Computed values

At the PBEsol level, a Ca_Y center (17-fold site) in tetragonal YSi₃ (I4/mmm, #139) (1 in 8) (remark: doubtful) shows a substitutional energy of 0.72 eV.